hydroxylated monoclinic ZrO2(-111), with 4.5 bridging OH per nm², surface O atom (bonded to Zr, and to Zr of the adsorbate; accepting an H bond from O; 0.3 Å above the adsorbate-free surface's top heavy atom) beside the adsorbed product of the step O-Zr(C5H5)(NMe2)2* + H2O → O-Zr(C5H5)(NMe2)(OH)* + HNMe2 (earlier: ZrCp(NMe2)3 binds at O-H and loses NMe2 as HNMe2), coverage 0.75 per nm²
functional: r²SCAN+rVV10
remark: the product may have lower forms
internuclear distance of the oxygen-zirconium bond: 2.05 Å
substrate–adsorbate bond distance d(O–Zr): 1.93 Å
H···A hydrogen-bond length (accepted from O): 2.00 Å